Computed values

| formula | symmetry | theory | cell volume per atom [Å³ per atom] |
|---|---|---|---|
| C<sub>4</sub>H<sub>6</sub>N<sub>4</sub>O<sub>3</sub>Se<sub>2</sub> | P-1, no. 2 | CHGNet 0.3.0+D3(BJ) (machine-learned potential) | 10.6 |